compound  system  theory  ¹⁷O isotropic hyperfine coupling constant [MHz]  ¹⁷O dipolar hyperfine coupling T (A∥ = a_iso + 2T) [MHz]  ¹⁷O NQCC [MHz]  local spin population from Voronoi analysis [electrons]
rutile GeO2  Cu-for-Ge substitution, charge 0, spin 3/2, about Cs symmetry, nucleus: O with 2 Ge at 1.85 Å and 1 Cu at 1.95 Å, 1.95 Å from the atom with the most spin, mean of 2 alike  DD-PBE0 on HSE06 geometries  -28.3  -7.16  8.33  0.133